DFT results

We ran ωB97X-D3(BJ) on the transition state of the gas-phase silylation Rh(acac)(cod) + SiH2Cl2 → Rh(SiHCl2)(cod) + Hacac (singlet path, step 1 of 2; Hacac: acetylacetone (enol), acac: acetylacetonate, cod: 1,5-cyclooctadiene) and found that its magnitude of the imaginary frequency is 64 cm-1, its Rh-H distance (additional bond between the two reactants) is 1.91 Å, its Rh-H Mayer bond order (additional bond between the two reactants) is 0.22 and its total Hirshfeld charge on the first reactant's atoms is 0.09 e.
When a Si dangling bond (backed by three Si, a centre of the Pb family) near the interface of SiO2 on Si(001) (model 2) (1.2 Å into the Si from interface 2, total charge 0, reaction: Si-H + NH3 → Si-NH2 + H2) is calculated with r2SCAN (remark: one path at one site in one model; the bonds that change differ from those named; not checked against measurements), the energy of the initial state relative to the neutral passivated site alone and NH3 in the gas is -0.01 eV and the energy of the transition state relative to the neutral passivated site alone and NH3 in the gas is 1.98 eV.
We ran HSE06-D3(BJ)//r²SCAN+rVV10 on the reaction Zn(CH3)* + F* → Zn vacancy + ZnF(CH3)(g) at a top Zn atom (originally bonded to 5 F) on (101) ZnF2 (1.32 nm² supercell) (remark: not checked against measurements) and found that its desorption energy of the etch product is 2.12 eV.
We ran PBEsol ΔSCF on r²SCAN+rVV10 geometries on a Zn atom (bonded to 4 W of the surface) of the adsorbed product of the step ZnEt* → Zn* + Et* (earlier: ZnEt2 dissociates at its bond to Et) on clean W(110) (adsorbed at an areal density of 0.88/nm²) (remark: not checked against measurements; the product may have lower forms) and found that its core-level Zn 2p3/2 binding-energy shift (relative to Zn bonded to 2 C in gaseous ZnEt2, after adding the adsorbate-free surface's work function) is -2.33 eV.